First-principles data

Within HSE06, a neutral Ge interstitial in SnGe4O9 (C2) (28-atom cell) is found to have a theoretical largest energy gap near the Fermi level of 1.516 eV and a theoretical HOMO-LUMO gap of 1.427 eV.
A neutral Al vacancy (next to 6 Al and 6 Cu) in Ag2Cu3Al2 (R3m) (28-atom cell, from the pure elements) was studied in r2SCAN+D3(BJ), where its formation enthalpy equals 1.48 eV.
Within mBEEF, CaMgCu (P2<sub>1</sub>/c) is found to have a DOS near E<sub>F</sub> (about ±0.4 eV) of 0.533 states/eV per atom.
In6TaVO8 (Pmm2) was studied in r2SCAN0, where its theoretical band gap equals 2.57 eV.